Crystal  Space group  System  Theory  Volume [Å³ per atom]
ordered Cs$_{0.5}$Rb$_{0.5}$LaO$_2$  No. 187  +3% biaxial strain in the (0001) plane  SevenNet-0 (machine-learned potential)  22
RbNa$_2$AgO$_2$  No. 58  -  DFT-LDA  18
InGa5AlSb7  R3m  -  GAM  32
PtTeSe  No. 156  -  r2SCAN meta-GGA  24
PdCuSb$_2$  No. 164  -  DFT (PBEsol)  20
PbBi$_2$SnO$_6$  No. 146  -  r2SCAN meta-GGA  16
BiSb$_3$S$_6$  No. 8  at 1 GPa  PET-OMAD-S+D3(BJ) (machine-learned potential)  23
MnAlSn  No. 62  -0.8% biaxial strain in the (001) plane  PET-OMat-S (machine-learned potential)  16
B$_5$N$_2$P$_2$As  No. 119  -  HSE06 hybrid DFT  10
ordered In$_{0.25}$Ga$_{0.75}$Sb$_{0.5}$As$_{0.5}$  No. 6  -  r2SCAN+SOC  27
Ag7Al  Fm-3m  -  vdW-DF3-opt1  17
SrCoAl$_6$  No. 123  -  PET-OMat-S (machine-learned potential)  19
CaZnVO4  Imma  -  HSE06 hybrid DFT  12
SrAlGaB$_2$O$_7$  No. 146  +3% biaxial strain in the (0001) plane  HSE06 hybrid DFT  15
Zn$_5$InGe  No. 123  -  DFT (PBEsol)  17
In2STeSe  Cc  -  r2SCAN meta-GGA  32
Ni$_2$Ga$_2$Pb  No. 164  -  HSE06 hybrid DFT  16
TiRh2Ge2  I4/mmm  -  HSE06 hybrid DFT  16
ordered Sr$_{0.5}$Ca$_{0.5}$O$_2$  No. 5  +1.5% biaxial strain in the (001) plane  DFT (PBEsol)  14
Sr$_2$Sb$_2$O$_2$S$_3$  No. 12  -  BEEF-vdW  23
ordered In$_{0.25}$Al$_{0.75}$N  No. 156  +2.4% biaxial strain in the (0001) plane  PET-MAD-S 1.6+D3(BJ) (machine-learned potential)  12
ordered SnSb$_{0.5}$As$_{2.5}$  No. 42  -  HSE06 hybrid DFT  24
SbAlSe$_3$  No. 160  -  r2SCAN+D3(BJ)  24
VRu$_2$Zn  No. 123  -1.5% uniaxial strain along [110]  PET-MAD-S 1.6 (machine-learned potential)  13